At the r2SCAN level, AgAu₂ in Immm, #71 shows a nearest neighbours (Ag–Ag) of 2.89 Å and a nearest neighbours (Au–Au) of 2.89 Å. According to r2SCAN+rVV10, AuAsTe in P-1 has a states at the Fermi level of 0.33 per eV per atom. At the r2SCAN level, Y₄NiSeS₂ in P2/m, #10 shows an energy of formation of -1.70 eV/atom. According to HSE06, PbZrF₆ in Cmme, #67 has a computed least direct gap of 6.57 eV, a computed band gap with spin-orbit coupling of 6.00 eV and a computed least direct gap with spin-orbit coupling of 6.12 eV. At the r2SCAN level, ScMnPt₂ in Pmmm, #47 shows a nearest neighbours (Mn–Pt) of 2.75 Å and a nearest neighbours (Sc–Pt) of 2.81 Å. At the r2SCAN+rVV10 level, Cs₂CuI₈ in P-1, #2 shows a volume of 42.6 Å³/atom. According to r2SCAN, MgPtAu in Cmcm, #63 has an interband ε2 (3 eV) of 11 and an interband ε2 (5 eV) of 5.6. At the r2SCAN level, Hf3ZrC4 in Pm-3m shows a reflectance (450 nm) of 39 %, a reflectance (550 nm) of 43 %, a reflectance (633 nm) of 46 % and a reflectance (650 nm) of 46 %.